At the HSE level, O vacancy in the vicinity of the a-InGaZnO₄/a-Al₂O₃ interface (0.4 Å into the amorphous Al2O3 from interface 2, at a site bonded to 2 Al + 2 In, Fermi level at the VBM of amorphous InGaZnO4, against O2 molecules) (remark: one site in one model; includes a wider rearrangement of the stack; not converged with the cell's size; an unsure charge correction; a lower structure may be missing; not checked against measurements) shows a formation energy (charge +2) of -1.68 eV.
At the r2SCAN+rVV10 with HSE06 band edges level, an interstitial Al atom (Alᵢ) in In₄AsP₃ (P4̄3m, No. 215) (an ordered alloy, with the pure elements as reservoirs) (remark: a lower state may be missing; an unsure finite-size correction; not checked against measurements) shows a formation energy with Fermi level in mid gap of 1.59 eV and a most stable charge with Fermi level in mid gap of 3 e.
According to HSE06 on r2SCAN geometries, an O atom (bonded to 1 In, 1 Ga and 2 Zn; 3.29 Å from the defect) at an O vacancy (charge +2; the missing O was bonded to 1 In, 1 Ga and 2 Zn; nearest metals In at 2.2 Å, Zn at 2.6 Å, Zn at 2.8 Å, Ga at 2.9 Å and Zn at 3.0 Å) in amorphous 5:1:6 indium-gallium-zinc oxide (remark: such values missed their lab check; a learned potential made the glass; the structure isn't a minimum in HSE06; the sign means little, as η is near 1) has a quadrupole coupling C_Q of ¹⁷O of 3.36 MHz.
According to scalar-relativistic r2SCAN, an isolated pair of neutral Sc and Tl atoms (lowest electronic state found, spin-unrestricted) has an expectation value of S² (2.2 Å apart) of 2.46, an expectation value of S² (2.4 Å apart) of 2.39 and an expectation value of S² (2.6 Å apart) of 2.35.
According to ωB97X-D3(BJ), gaseous YCl2(NCO)⁺ (doublet, cation of: dichloro(isocyanato)yttrium) has a Hirshfeld charge on the Y atom of 1.15 e, a least positive Hirshfeld charge on one Cl atom of -0.18 e, a most positive Hirshfeld charge on one Cl atom of -0.06 e, a Hirshfeld charge on the isocyanato ligand of 0.10 e, a Hirshfeld spin population on the Y atom of 0.00 and a lowest Hirshfeld spin population on one Cl atom of 0.00.
At the transition-state theory on ωB97M-V//PBE0-D3(BJ) level, the gas-phase reaction WF6 + SiH4 → WHF5 + SiH3F (remark: not checked against measurements) shows a log10 of the rate per molecule in s⁻¹ under 100 Pa of the co-reactant (200 °C) of -8.8, a log10 of the rate per molecule in s⁻¹ under 100 Pa of the co-reactant (300 °C) of -6.7 and a log10 of the rate per molecule in s⁻¹ under 100 Pa of the co-reactant (400 °C) of -5.2.
According to HSE06-D3(BJ)//r2SCAN+rVV10, an inhibitor layer of benzoic acid (bound by PhCOOH + OH* → C7H5O2* + H2O) on amorphous Al₂O₃ with 7.2×10¹⁴ OH/cm² (1.11 nm² cell) (remark: r2SCAN+rVV10 missed its lab check on layers' densities and losses; one patch of a glass that a learned potential made; the slab has a lower form) has a saturation coverage (until sites run out or further molecules gain over 1.0 eV less than the first) of 4.5 molecules per nm².
At the a collision-limit estimate on r2SCAN-D4//PBE0-D3(BJ) level, the gas-phase reaction [SrMe2]2 → 2 SrMe2 (remark: not checked against measurements) shows a log10 of an upper bound on the high-pressure rate constant in s⁻¹ (200 °C) of -6.1, a log10 of an upper bound on the high-pressure rate constant in s⁻¹ (300 °C) of -1.8 and a log10 of an upper bound on the high-pressure rate constant in s⁻¹ (400 °C) of 1.2.
According to HSE, wurtzite ZnO with Na on 16.7% of the cation sites and Al on 16.7% of the cation sites (stress-free, one quasi-random Zn32Na8Al8O48 cell) (remark: not checked against measurements) has a lattice constant a of 3.277 Å and a lattice constant c of 5.211 Å.
At the r2SCAN-D4//ωB97X-D3(BJ) level, the gas-phase ion-pair formation e⁻ + GaMe(nPr) → GaMe⁺ + nPr⁻ + e⁻ (remark: not checked against measurements) shows a thermochemical threshold energy at 0 K of 9.16 eV.
At the HSE06 on r2SCAN geometries level, an O atom (bonded to 2 In, 1 Ga and 1 Zn; 3.92 Å from the defect) at an O vacancy (charge +2; the missing O was bonded to 2 In and 1 Zn; nearest metals In at 2.5 Å, In at 2.5 Å, Zn at 2.6 Å, Ga at 2.7 Å and Ga at 3.4 Å) in amorphous 2:1:1 indium-gallium-zinc oxide (remark: such values missed their lab check; a learned potential made the glass) shows a quadrupole coupling C_Q of ¹⁷O of -1.57 MHz.
At the RPBE//rev-vdW-DF2 level, the reaction RuO(OH)* + H* → RuO* + H2O* on Ru(10-15) (remark: this method puts whole depositions too far uphill) shows a reaction energy (each species adsorbed separately) of 0.23 eV.